Computed values

NiSi2 (Fm-3m), rich: Si / r2SCAN meta-GGA / surface energy γ of the lowest-energy face in its most stable termination at the silicon-rich limit 1.13 J/m^2 / Si-rich-limit work function ϕ of the energetically favoured termination of the easiest-to-form face 4.63 eV